crystal & system & functional & Al-C distance in the transition state (breaking bond) [Å] & magnitude of the transition state's imaginary frequency (rigid slab) [cm-1] & zero-point correction to the forward barrier [eV] \\
\hline
AlH(CH$_{3}$)$_{2}$* → AlH(CH$_{3}$)* + CH$_{3}$* step on a mixed Al/Sc-terminated Al$_{3}$Sc(111) slab carrying 2.5 co-adsorbed acac per nm² & 2.03 nm² cell, acac: acetylacetonate & rev-vdW-DF2 & 2.66 & 97 & -0.01 \\